{"compound": "Sr3BAsO3", "space_group": "P63/mmc", "method": "DFT-r2SCAN", "remark": "doubtful", "hole effective mass m_h* harmonically averaged over directions [mₑ]": 1.130}
{"compound": "Ca-Ni-Zn compound CaNi3Zn2", "space_group": "P6/mmm, no. 191", "method": "DFT-r2SCAN", "ρ_0λ along c [10⁻¹⁶ Ω m²]": 6.710}
{"compound": "ZnPb2O2Cl2", "space_group": "C2/m, no. 12", "method": "rVV10", "electron effective mass [mₑ]": 0.48}
{"compound": "AgGaO2 (silver gallate)", "space_group": "I-42d, no. 122", "system": "uniaxial strain ∥ [110]: +2.4%, transverse dimensions constant", "method": "DFT-r2SCAN", "calculated lowest direct bandgap [eV]": 0.618, "measured": "unstrained AgGaO2 (β, Pna21): band gap = 2.1 eV"}